Calculated properties

Task: estimate the r2SCAN result for hexagonal intermetallic Ti7Co3 [P6_3mc, hexagonal].
Answer: plasma frequency 1.66 eV, RMS Fermi velocity 1.27 ×10⁵ m/s, ρ0 × λ 24.0 ×10⁻¹⁶ Ω m², plasma frequency along the direction where it is lowest 1.52 eV, highest plasma frequency ωp in any direction 1.72 eV and figure of merit ρλ along the optimal transport axis 23.1 ×10⁻¹⁶ Ω m²

Q: What does r2SCAN+rVV10 give for TaNb2Te4Se2 [P3m1]?
A: The plasma frequency is 1.41 eV, the RMS Fermi velocity is 2.40 ×10⁵ m/s, the ρ0 × λ is 63.6 ×10⁻¹⁶ Ω m², the plasma frequency along the direction where it is lowest is 0.03 eV, the highest plasma frequency ωp in any direction is 1.73 eV and the figure of merit ρλ along the optimal transport axis is 42.4 ×10⁻¹⁶ Ω m².

Task: estimate the r2SCAN result for orthorhombic calcium ruthenium iridium germanide Ca2RuIrGe2 [Ibam, orthorhombic].
Answer: plasma frequency 2.66 eV, RMS Fermi velocity 3.13 ×10⁵ m/s, ρ0 × λ 23.5 ×10⁻¹⁶ Ω m², plasma frequency along the direction where it is lowest 1.74 eV, highest plasma frequency ωp in any direction 3.04 eV and figure of merit ρλ along the optimal transport axis 19.2 ×10⁻¹⁶ Ω m²

Task: estimate the r2SCAN result for tetragonal intermetallic Sc4RuGa3 [P4/mmm, tetragonal].
Answer: plasma frequency 3.34 eV, RMS Fermi velocity 4.82 ×10⁵ m/s, ρ0 × λ 24.1 ×10⁻¹⁶ Ω m², plasma frequency along the direction where it is lowest 3.15 eV, highest plasma frequency ωp in any direction 3.43 eV and figure of merit ρλ along the optimal transport axis 22.6 ×10⁻¹⁶ Ω m²